DFT results

crystal  symmetry  case  functional  electron affinity χ [eV]
HfSe2  P63/mmc  sheet, 1 layer  DFT (LDA)  5.74
MgZnO2  -  (010) film, about 11 Å thick ({10-10} on the underlying hexagonal axes), with Cd for the outermost Mg  PW91  4.46